First-principles data

crystal; case; theory; remark; result
substrate-free HfO₂ film with a thickness of 8 cation layers, cut parallel to the (101) plane of the polar Pca21 crystal; polar c axis, 1×2 supercell, 3 F⁻ adsorbed on the positive surface and as many O replaced by F on the negative surface per 73 Å² cell; r²SCAN+rVV10; not checked against measurements; "polar displacement at the film center normalized to the bulk value (along the bulk polar direction) 134 %; in-plane cation–anion polar displacement magnitude δ∥ at the film center 0.237 Å; u_cation − u_anion at the slab center, projected on the normal pointing to the positive face 0.304 Å"
substrate-free Hf₀.₅Zr₀.₅O₂ film with a thickness of 3 cation layers, cut parallel to the (111) plane of the polar Pca21 crystal; spontaneous polarization along c, Hf/Zr/Hf/Zr plane sequence, top and bottom surfaces each with 4 H₂O added per 45 Å²; r²SCAN+rVV10; not checked against measurements; "polar displacement at the film center normalized to the bulk value (along the bulk polar direction) 76 %; in-plane cation–anion polar displacement magnitude δ∥ at the film center 0.218 Å; u_cation − u_anion at the slab center, projected on the normal pointing to the positive face 0.065 Å"
substrate-free ZrO₂ film with a thickness of 6 cation layers, cut parallel to the (010) plane of the polar Pca21 crystal; polar axis ∥ c, biaxial strain ε = +3%, uncapped; r²SCAN+rVV10; "not checked against measurements; it may have no barrier to the lower form; only metastable"; "polar displacement at the film center normalized to the bulk value (along the bulk polar direction) 130 %; in-plane cation–anion polar displacement magnitude δ∥ at the film center 0.326 Å; magnitude of the out-of-plane cation–anion polar displacement at the film center 0.000 Å"